First-principles data

PtRh (R-3m, #166) by MACE-MPA-0 (machine-learned potential) => frequency of the highest optical mode at Γ in the computed cell 210.1 cm⁻¹
MnCr2Se4 (P-1), -3% biaxial strain in the (001) plane by r2SCAN => frequency of the highest optical mode at Γ in the computed cell 301.6 cm⁻¹, maximum site-projected spin moment 4.373 μB
ordered Ba<sub>2</sub>In<sub>2.5</sub>Ga<sub>0.5</sub>Si (Imm2, #44) by PET-OMat-S (machine-learned potential) => frequency of the highest optical mode at Γ in the computed cell 227.3 cm⁻¹
Cs<sub>4</sub>PI (C2/m, #12) by r2SCAN => frequency of the highest optical mode at Γ in the computed cell 176.8 cm⁻¹
Al<sub>2</sub>CrN<sub>3</sub> (C2/m, #12) by PET-OMat-S (machine-learned potential) => frequency of the highest optical mode at Γ in the computed cell 716.8 cm⁻¹
NiCN2 (R-3m), -3% biaxial strain in the (0001) plane by r2SCAN => frequency of the highest optical mode at Γ in the computed cell 2159 cm⁻¹, maximum site-projected spin moment 1.488 μB, strain-induced change in total energy 11.94 meV per atom, average of the two in-plane principal stresses (tension taken as positive) -6.780 GPa
ordered KLu<sub>2</sub>Ta<sub>0.5</sub>Nb<sub>0.5</sub>O<sub>6</sub> (Cm, #8) by r2SCAN => frequency of the highest optical mode at Γ in the computed cell 815.3 cm⁻¹, ΔH<sub>mix</sub> relative to KLu<sub>2</sub>NbO<sub>6</sub> (C2/m) and KLu<sub>2</sub>TaO<sub>6</sub> (C2/m) 0.006 meV per atom
Sn8PbGe (P4/m) by r2SCAN => frequency of the highest optical mode at Γ in the computed cell 99.45 cm⁻¹
ordered Hf<sub>0.5</sub>Ti<sub>0.5</sub>RhAs (P-4m2, #115) by PBEsol => frequency of the highest optical mode at Γ in the computed cell 270.4 cm⁻¹, ΔH<sub>mix</sub> relative to TiRhAs (F-43m) and HfRhAs (F-43m) 8.770 meV per atom
SrAuSi<sub>2</sub>P<sub>3</sub> (P2<sub>1</sub>/m, #11) by HSE06 => frequency of the highest optical mode at Γ in the computed cell 526.0 cm⁻¹
ordered In<sub>0.25</sub>Ga<sub>0.75</sub>As (Pm, #6) by SG4 => frequency of the highest optical mode at Γ in the computed cell 263.6 cm⁻¹
Cu2SiS2Te (Imm2) by r2SCAN => frequency of the highest optical mode at Γ in the computed cell 523.8 cm⁻¹